Formula & Functional & Θ_D (elastic) [K] & lab value \\
\hline
potarite (PdHg) & PBE & 187.2 & - \\
purple gold (AuAl₂) & PBEsol & 297.3 & Debye temperature = 192 K (from 197Au recoil-free fraction, Mössbauer recoil-free fraction) \\